Calculated properties

Within optB88-vdW, TiMoN2 (P-6m2) is found to have a formation energy from the elements of -1.12 eV per atom.
Within PBE, LiNbO2 (P3m1) (remark: doubtful: it includes the strain energy of another functional's geometry) is found to have a formation energy from the elements of -2.17 eV per atom.
Within PBEsol, Al3In2As3Sb2 (Cm) is found to have a formation energy from the elements of -0.21 eV per atom.
Within PBE, ZnSiAs2 (R3m) is found to have a formation energy from the elements of -0.10 eV per atom. Experimentally, ZnSiAs2 (I-42d) has a formation enthalpy of -92.9 kJ/mol.
Sn5C3 (P-43m) was studied in PET-MAD-S 1.6 (machine-learned potential), where its formation energy from the elements equals 0.94 eV per atom.
K2TaNbS6 (Pmm2) was studied in PBEsol (remark: doubtful: it includes the strain energy of another functional's geometry), where its formation energy from the elements equals -1.01 eV per atom.
Within PBE, Ga2AlAsSb2 (P3m1) is found to have a formation energy from the elements of -0.21 eV per atom.
Within LDA, ZrSiC2 (R3m) is found to have a formation energy from the elements of 0.04 eV per atom.
Cd4Sn3Pb (I-42m) was studied in RPBE, where its formation energy from the elements equals 0.14 eV per atom.
Within SevenNet-0 (machine-learned potential), Ge5S3Te2 (I4/mmm) is found to have a formation energy from the elements of -0.09 eV per atom.
Within MACE-MPA-0 (machine-learned potential), Cr2Te3 (R-3) is found to have a formation energy from the elements of -0.23 eV per atom.
In6N5As (Cm) was studied in PET-MAD-S 1.6 (machine-learned potential), where its formation energy from the elements equals -0.05 eV per atom.
Within revPBE+D3(BJ), Sn2S2SeTe (P3m1) (remark: doubtful: it includes the strain energy of another functional's geometry) is found to have a formation energy from the elements of -0.40 eV per atom.
Sr2LaBiO6 (P4/mmm) was studied in LAK (remark: doubtful: it includes the strain energy of another functional's geometry), where its formation energy from the elements equals -2.33 eV per atom.
SnSi4C3Ge2 (R3m) was studied in r2SCAN+rVV10, where its formation energy from the elements equals 0.11 eV per atom.
GeCO4 (Cc) was studied in SevenNet-l3i5 (machine-learned potential), where its formation energy from the elements equals -1.23 eV per atom.
Within PBEsol, TiPtSe4 (P2/m) (remark: doubtful: it includes the strain energy of another functional's geometry) is found to have a formation energy from the elements of -0.66 eV per atom.
CuH4VO4 (P-1) was studied in r2SCAN+rVV10 (remark: doubtful: it includes the strain energy of another functional's geometry), where its formation energy from the elements equals -1.31 eV per atom.
Within PBEsol, beta-Sn3N4 (P63/m) (started as P63) (remark: doubtful) is found to have a formation energy from the elements of 0.22 eV per atom.
TaSi2 (Cmcm) was studied in PBEsol, where its formation energy from the elements equals -0.35 eV per atom. Measurements on TaSi2 (P6222) find a formation enthalpy of -116 kJ/mol (298 K).
Within PBE, TiMo2NbO8 (Pmmm) is found to have a formation energy from the elements of -2.31 eV per atom.
In3Na5O4 (P2) was studied in PBEsol+D3(BJ) (remark: doubtful: it includes the strain energy of another functional's geometry), where its formation energy from the elements equals -1.07 eV per atom.
Within PBE+D3(BJ), Mg2Cd3Sn3O8 (P4mm) is found to have a formation energy from the elements of -1.31 eV per atom.
Within PBE, ReMoO6 (P4/mmm) is found to have a formation energy from the elements of -1.82 eV per atom.